Calculations on the ZrGeO4(100) surface (Cmmm) (9.8 Å thick layer) with HSE06@PBE yield an E_vac − E_CBM of 6.49 eV.
With LDA (VWN), we obtain for PbCsBrCl2 (P4/mmm) (remark: doubtful: it includes the strain energy of another functional's geometry) an E_mix (ref. CsPbBr3 and CsPbCl3, both Pm-3m) of 1.579 meV per atom.
Calculations on the wurtzite HgTe(10-10) surface (P6_3mc) (12.0 Å thick layer) with PBEsol yield an E_surf of 0.16 J m-2.
Calculations on the AlKF4(100) surface (I-4m2) (18.3 Å thick layer) with r2SCAN+rVV10 yield an ionization potential of 9.36 eV.
Calculations on NiCu5 (C2/m) with PET-MAD-S 1.6 (machine-learned potential) yield a mean atomic volume of 11.2 Å³ per atom.
Calculations on C substituting for N in rock-salt ZrN (Fm-3m) (25% C) with r2SCAN yield a density of states within about 0.4 eV of the Fermi energy of 0.282 states/eV per atom.
Calculations on a sulfur-for-phosphorus substitution in Zn3Cu3P4 (P-43m) (S doping level: 25%) with LDA yield a density of states within about 0.4 eV of the Fermi energy of 0.328 states/eV per atom.
Calculations on SnNbS4 (P2/m) with PBE yield a density of states within about 0.4 eV of the Fermi energy of 0.353 states/eV per atom.